- (0001) D8₈ Mn5Si3 surface, terminated by half a layer of Mn, with Mn3Si3 beneath: r²SCAN sphere-integrated magnetic moment of the topmost manganese atoms 3.55 μ_B
- (121) olivine Mn2GeS4 surface, S-terminated, with 2 S beneath: r²SCAN sphere-integrated magnetic moment of the topmost manganese atoms 4.15 μ_B